| Formula | Symmetry | Method | States at the Fermi level per eV per atom of its element (Sc 3d) | States at the Fermi level per eV per atom of its element (Ti 3d) | States at the Fermi level per eV per atom of its element (Co 3d) |
|---|---|---|---|---|---|
| orthorhombic Sc<sub>2</sub>TiCo<sub>3</sub> | Cmmm | r2SCAN | 0.26 | 0.42 | 0.14 |